Computed values

ωB97X-D3(BJ) run on the gas-phase abstraction Cu(acac)2 + CH3 → Cu(CH3C(O)CHC(CH2)O)(acac) + CH4, acac: acetylacetonate finished: Hirshfeld partial charge on the Cu atom of the first product = 0.65 e, C-H distance (new bond, second product) = 1.10 Å, Mayer bond order of the new C-H bond in the second product = 1.00, Hirshfeld partial charge q(C) in the second product = -0.17 e